{"formula": "wurtzite AlN", "sg": "P6_3mc", "case": "Hf_Al–Hf_Al center, charge 0, spin 1, about Cs symmetry, nucleus: Al with 4 N at 1.84 to 1.90 Å, 3.19 Å from the atom with the most spin, mean of 2 alike", "xc": "PBEsol on HSE06 geometries", "remark": "the ground state is unsure", "²⁷Al quadrupolar coupling constant [MHz]": 2.77, "site spin magnetisation (Voronoi-cell integration) [electrons]": 0.013}